formula & case & method & remark & coverage-induced shift of the transition-state energy from its clean-surface value, both relative to the gas phase [eV] \\
\hline
reaction Mo(PhEt)2* → Mo(cyclo[C(CHCH3)CHCHCHCHCH])(PhEt)* + H* on Mo(321) precovered with 0.6 PhEt per nm² & 1.67 nm² cell, PhEt: ethylbenzene & rev-vdW-DF2 & this method missed its lab check on clean surfaces' barriers; it binds differently on the clean surface & 0.33 \\
the reaction CH3CH2OH* → CH3CHOH* + H* on Ir(111) precovered with 1.9 (MeCp) per nm² & 1.61 nm² cell & rev-vdW-DF2 & this method missed its lab check on clean surfaces' barriers; it binds differently on the clean surface; the clean surface's cell may differ in width & 0.14 \\
AlH(CH$_{3}$)$_{2}$* → Al(CH$_{3}$)$_{2}$* + H* on a NiAl(110) slab (Al/Ni-terminated) with a preadsorbed Cp coverage of 3.7 nm⁻² & slab cell with a surface area of 1.64 nm² & optB88-vdW//rev-vdW-DF2 & the same calculation in rev-vdW-DF2 missed its lab check on clean surfaces' barriers; the layer rearranges into a higher form than its reference, and a lower one may exist; the clean surface's cell may differ in width & 0.62 \\
HCOOH* → HCOO* + H* on Cp-precovered Rh(111) (1.3 Cp/nm²) & slab cell with a surface area of 1.57 nm² & RPBE//rev-vdW-DF2 & the clean surface's cell may differ in width & 0.02 \\